Within PBE+D3(BJ), a sheet of Sb2Se3 is found to have an ionisation energy of 5.19 eV. A sheet of SnCdSSe was studied in AM05 (remark: doubtful), where its ionisation energy equals 4.32 eV. Within PBE+D3, a nanosheet of BiSbTe₃ (biaxial in-plane strain ε = +6%) (remark: doubtful) is found to have an ionisation energy of 4.66 eV. A nanosheet of Nb₂HfMoS₄Se₄ was studied in SCAN (remark: doubtful), where its ionisation energy equals 5.97 eV. Within r2SCAN+rVV10, a nanosheet of zinc(II) chloride is found to have an ionisation energy of 8.16 eV. Within HSE06@PBE, a nanosheet of In₃GaSe₃S (biaxial in-plane strain ε = -1.5%) is found to have an ionisation energy of 6.50 eV. Within rev-vdW-DF2, a nanosheet of GeSb₂Se₄ (remark: doubtful) is found to have an ionisation energy of 5.04 eV. Within DFT-LDA, a nanosheet of ZnGeBr₅Cl is found to have an ionisation energy of 7.17 eV. A sheet of Bi2SeTe2 was studied in WC (remark: doubtful), where its ionisation energy equals 5.94 eV. Within HSE03, a nanosheet of stannic selenide (in the unit cell of SnS₂) is found to have an ionisation energy of 6.01 eV. A nanosheet of Mo₂S₃Te (biaxial in-plane strain ε = -1.5%) was studied in GGA-PBE, where its ionisation energy equals 5.22 eV. Within MS2, a sheet of Ti3SeS5 (on the lattice of Hf3SeS5) (remark: doubtful) is found to have an ionisation energy of 6.40 eV.